monoclinic hafnium oxide, Y<sub>Hf</sub>-C<sub>O</sub> complex, global-minimum configuration found for each charge state | HSE06 (remark: the supercell may bias an open shell's anisotropy; not checked against measurements) | gradient of formation energy against tensile biaxial strain, (001) plane, charge +2, p-type limit (E<sub>F</sub> at VBM): -162 meV/% | strain coefficient of the formation energy for uniaxial stress along [100], tension positive, charge state q = +2, E<sub>F</sub> = VBM: -26 meV/%